DFT results

When neutral antisite Np on the Na sublattice (site 2 of 3) in Na5NpO6 (space group C2/m) (supercell size: 36 atoms) is calculated with PBE0-1/3, the theoretical ε(lowest unoccupied) − ε(highest occupied) is 3.103 eV, the net magnetic moment of the simulation cell (spin only) is 6 μB and the maximum local spin moment is 2.470 μB.